formula & case & method & remark & result \\
\hline
gas-phase dissociative ionization e⁻ + V(O)Me3 → VMe3 + O⁺ + 2 e⁻ & - & B2GP-PLYP-D3(BJ)//ωB97X-D3(BJ) & not checked against measurements & minimum energy thermochemically required for the reaction at 0 K 20.97 eV \\
aqueous cleavage of the Hf-O bond of Hf(OH)3-OZr(OH)3 (a cluster model of doped or mixed HfO2) by OH⁻ & extra explicit H2O: 3, etchant: 1 mol/L, reaction type: hydrolysis & ωB97M-V/C-PCM//B3LYP-D4 & this method missed its lab check; includes the metal's uptake of water; the metal may hold too few waters; forms with a further bridge, which can be much lower, were left out & free energy of the pre-reaction complex with respect to the isolated reactants at 25 °C -157.4 kJ/mol; free energy change from the separate reactants to the Hf-O bond-breaking transition state at 25 °C -93.4 kJ/mol; Gibbs free energy change from the separated reactants to the product complex at 25 °C -129.8 kJ/mol \\
amorphous InGaZnO4 of low density (5.24 g/cm³) & Zn atom (bonded to 4 O; 2.14 Å from the defect) at an O vacancy (charge 0; the missing O was bonded to 2 In and 2 Zn; nearest metals In at 1.7 Å, Zn at 1.9 Å, In at 2.1 Å, Zn at 2.1 Å and Ga at 3.4 Å) & HSE06 on r2SCAN geometries & such values missed their lab check; a learned potential made the glass & ⁶⁷Zn quadrupole coupling constant (C_Q) 35.6 MHz \\
Hf0.5Zr0.5O2 in the tetragonal P42/nmc structure with Al replacing 12.5% of the cations, charge-balanced by vacancies on 3.12% of the O sites & 0% biaxial strain relative to the polar phase's (001) plane, lowest-energy orientation for this phase, one Hf14Zr14Al4O62 SQS cell & r2SCAN+rVV10 & not checked against measurements; the tetragonal cell is distorted, and is tetragonal only on average & minimum pseudocubic lattice parameter 4.997 angstrom; second-longest pseudocubic lattice parameter 5.045 angstrom; long-axis lattice parameter of the pseudocubic cell 5.228 angstrom \\